{"compound": "Ge8Mo3V", "space_group": "Immm, no. 71", "method": "PBEsol", "density of states within about 0.4 eV of the Fermi level [states/eV per atom]": 0.341, "energy of mixing from MoGe2 and VGe2 in the I4/mmm structure [meV/atom]": -0.658}
{"compound": "HfPdAgAl", "space_group": "F-43m", "system": "Ge substituting for Al, 1 in 8", "method": "r²SCAN+SOC", "density of states within about 0.4 eV of the Fermi level [states/eV per atom]": 0.346}